DFT results

- BaSr3Ti4O12 (space group Amm2): HSE06 formation energy -3.26 eV per atom